First-principles data

According to PBE0@PBE, γ-NOTa (001) (d_slab = 12.8 Å) has an EA of 3.5 eV.
At the MS-B86bl level, hexagonal CoPt5 [P-62m, hexagonal] shows a net spin moment of 0.7 μ_B/atom.